{"formula": "a 4-layer stack of WS2 in AbA BcB AbA BcB stacking", "case": "sites lettered from the bottom, anions in capitals, doped by two symmetric gates, carriers at 300 K, atoms held fixed", "xc": "DFT (LDA)", "remark": "not checked against measurements", "fraction of carriers in layer 1 from the bottom at a hole density of 3×10¹³ cm⁻²": 0.15, "fraction of carriers in layer 2 from the bottom at a hole density of 3×10¹³ cm⁻²": 0.37, "fraction of carriers in layer 3 from the bottom at a hole density of 3×10¹³ cm⁻²": 0.33, "fraction of carriers in layer 4 from the bottom at a hole density of 3×10¹³ cm⁻²": 0.16, "fraction of carriers in layer 1 from the bottom at a hole density of 1×10¹³ cm⁻²": 0.12, "fraction of carriers in layer 2 from the bottom at a hole density of 1×10¹³ cm⁻²": 0.41}